First-principles data

MgZn5STe4Se [Pm] was studied in r2SCAN, where its hole eff. mass (directional harmonic avg.) equals 0.283 m₀ and its ΔH_mix relative to MgZn5SSe5 (Pm) and MgZn5STe5 (Pm) equals 17.16 meV/atom.